Computed values

| compound | symmetry | system | theory | result |
|---|---|---|---|---|
| monoclinic PbCdOCl₂ | P2₁/c | (010) face, 12.0 Å thick layer | r2SCAN+rVV10 | electron affinity (EA) 3.31 eV |
| hexagonal LuTeH | P-6m2 | - | PBEsol+D3(BJ) | calculated energy gap 1.21 eV |
| orthorhombic Ti₅MoMn₆ | Immm | - | PBEsol+DMFT | largest persistent d-electron local moment in the paramagnet 0.320 Bohr magnetons; maximum short-time (τ = 0) d-shell moment 1.925 Bohr magnetons; QP mass enhancement 1.354 |
| orthorhombic Fe₂NiTe₂ | Ibam | 2D slab, layer count 1 | HSE06+D3(BJ) | calculated energy gap 0.00 eV |
| Rb2CrF5 | P4/mmm | O substituting for F (2-fold site), 1 in 20 | HSE06 | calculated HOMO-LUMO energy gap ΔEHL 2.817 eV; total magnetic moment per cell 1 Bohr magnetons; highest spin magnetic moment among all atomic sites 2.561 Bohr magnetons |
| rhombohedral Cd₂Zn₅S₅Te₂ | R3m | neutral sulfur-site vacancy (VS) (site 5 of 5), cell size N_atoms = 42 | HSE06 | calculated widest band gap in the vicinity of the Fermi level 1.522 eV; calculated HOMO-LUMO energy gap ΔEHL 1.522 eV |
| CsTe4 | P21/c | - | r²SCAN | a 8.046 Å; lattice constant b 7.344 Å; c-axis length 14.44 Å |
| hexagonal ZrCuGa | P-6m2 | (11-20) face, 10.4 Å thick layer | r²SCAN | density of states N(E) averaged over approximately EF ± 0.2 eV 0.609 states/eV per atom |